DFT results

NaV3S6 (sodium vanadium sulfide) (P-1, no. 2) by DFT-r2SCAN → shear modulus 20 GPa, Young's modulus 48 GPa
GdPaO4 (R-3m) by DFT-r2SCAN → shear modulus 91 GPa, Young's modulus 237 GPa
CuZrS2 (copper zirconium sulfide) (P3m1, no. 156) by DFT-r2SCAN → shear modulus 35 GPa, Young's modulus 94 GPa
LuCu6O8 (lutetium copper oxide) (Pm-3, no. 200) by r2SCAN+U → shear modulus 30 GPa, Young's modulus 84 GPa
CaCO3 (R3m, no. 160) by DFT-r2SCAN → shear modulus 36 GPa, Young's modulus 91 GPa [experimental value: CaCO3 (R-3c): Young's modulus 88.3 GPa (polycrystal, pressed powder compact, 8 um particles, extrapolated to zero porosity, beam bending); CaCO3 (calcite, R-3c): shear modulus 31.74 GPa (298 K, Hill average from measured single-crystal stiffnesses, ultrasonic pulse)]
MnV2N3 (manganese vanadium nitride) (Amm2, no. 38) by DFT-PBEsol → shear modulus 137 GPa, Young's modulus 355 GPa
Li4Y3BiF16 (lithium yttrium bismuth fluoride) (P-4, no. 81) by DFT-r2SCAN → shear modulus 32 GPa, Young's modulus 85 GPa
AgCo(SeO3)2 (R3) by r2SCAN+U → shear modulus 24 GPa, Young's modulus 59 GPa
Pt2InSb (platinum indium antimonide) (P-6m2, no. 187) by r2SCAN+rVV10 → shear modulus 46.6 GPa, Young's modulus 126 GPa
MnFeB2 (manganese iron boride) (Pmn2_1, no. 31) by DFT-PBEsol → shear modulus 176 GPa, Young's modulus 441 GPa
HfTcO4 (hafnium technetium oxide) (P2/c, no. 13) by DFT-r2SCAN → shear modulus 84 GPa, Young's modulus 224 GPa
Mn5NiSi6 (manganese nickel silicide) (P3, no. 143) by DFT-r2SCAN → shear modulus 105 GPa, Young's modulus 267 GPa
Ca-Y-Mn-Al compound Ca4Y2Mn3Al9 (C2/m, no. 12) by DFT-r2SCAN → shear modulus 51 GPa, Young's modulus 120 GPa
Al3CrO6 (aluminum chromium oxide) (R3, no. 146) by r2SCAN+U → shear modulus 152 GPa, Young's modulus 379 GPa
Cd4AsPBr2 (I-42m, no. 121) by r2SCAN+rVV10 → shear modulus 12 GPa, Young's modulus 34 GPa
MgScAlO4 (magnesium scandium aluminum oxide) (R3m, no. 160) by DFT-r2SCAN → shear modulus 81 GPa, Young's modulus 211 GPa